With transition-state theory on RPBE//r2SCAN+rVV10, we obtain for the reaction Si2H6(g) → Si2H5* + H* (dissociative adsorption) at the two atoms of one dimer (bare Si and bare Si) on clean Si(001)-(2×1) surface with a nearby Sb atom in the nearest equivalent top site without a bond to the reaction site (A = 2.36 nm² per surface cell) (remark: r2SCAN+rVV10 missed its lab check on barriers) a log₁₀ of the rate of crossing the barrier from the gas, per free site, in s⁻¹, at p = 1 Torr and T = 400 °C of -1.8, a log₁₀ of the rate of crossing the barrier from the gas, per free site, in s⁻¹, at p = 1 Torr and T = 600 °C of -1.1, a log₁₀ of the rate of crossing the barrier from the gas, per free site, in s⁻¹, at p = 1 Torr and T = 800 °C of -0.6 and a log₁₀ of the rate of crossing the barrier from the gas, per free site, in s⁻¹, at p = 1 Torr and T = 1000 °C of -0.2.